{"formula": "ordered ZnTe0.5Se0.5", "sg": "P-4m2", "xc": "LDA", "ZnSe–ZnTe mixing energy (F-43m endmembers as reference) [meV per atom]": 24.56}